DFT results

| formula | system | method | remark | transition level above valence band of amorphous HfO2 (+3/+1) [eV] |
|---|---|---|---|---|
| V_O + H near the interface of a-HfO2 on a-SiO2 | a-SiO2 side of interface 1, d = 1.5 Å | HSE06 hybrid DFT | one site in one model; the passivant doesn't stay bonded at the defect; its depth differs with its charge; this method missed its lab check | 2.26 |